DFT results

C segregated at the Σ3 (111)[11̄0] symmetric tilt grain boundary in fcc Cu, one impurity atom per 0.66 nm²
functional: PBEsol
remark: the same calculation in r2SCAN missed its lab check
minimum segregation energy over all sites, relative to an interstitial site in bulk Cu (negative if bound): -0.04 eV